DFT results

With r2SCAN+rVV10, we obtain for SnSiSe3 in P-31m an imaginary dielectric function ε2 (interband only) at 3 eV of 7.7 and an imaginary dielectric function ε2 (interband only) at 5 eV of 11.

Calculations on Zr₃Ru₂Cu in P4/mmm with DFT (r2SCAN) yield an imaginary dielectric function ε2 (interband only) at 3 eV of 13 and an imaginary dielectric function ε2 (interband only) at 5 eV of 14.

Calculations on CuAg8Zn2 in C2/m with DFT (r2SCAN) yield an imaginary dielectric function ε2 (interband only) at 3 eV of 3.9 and an imaginary dielectric function ε2 (interband only) at 5 eV of 3.8.

Calculations on Sr2Ir3AgSn4 in P-4m2 with DFT (r2SCAN) yield an imaginary dielectric function ε2 (interband only) at 0.5 eV of 84, an imaginary dielectric function ε2 (interband only) at 0.75 eV of 56, an imaginary dielectric function ε2 (interband only) at 1 eV of 36, an imaginary dielectric function ε2 (interband only) at 1.25 eV of 26, an imaginary dielectric function ε2 (interband only) at 1.5 eV of 18 and an imaginary dielectric function ε2 (interband only) at 2 eV of 11.